Calculated properties

* alpha-Al2O3, bismuth substituting for aluminum, charge -1, spin 1/2, about C3 symmetry, nucleus: Al with 6 O at 1.91 to 1.93 Å, 3.12 Å from the atom with the most spin: r2SCAN on HSE06 geometries (remark: the isotropic part lacks core polarization) isotropic hyperfine parameter a for ²⁷Al -5.72 MHz, ²⁷Al dipolar hyperfine coupling b (A_∥ = a_iso + 2b) 0.44 MHz
* w-AlN, hydrogen–titanium defect pair (H_i–Ti_Al), charge -2, spin 1, about Cs symmetry, nucleus: Al with 4 N at 1.84 to 1.93 Å, 3.04 Å from the atom with the most spin, mean of 2 alike: PBEsol on HSE06 geometries (remark: the isotropic part lacks core polarization) isotropic hyperfine parameter a for ²⁷Al 0.72 MHz, ²⁷Al dipolar hyperfine coupling b (A_∥ = a_iso + 2b) 1.33 MHz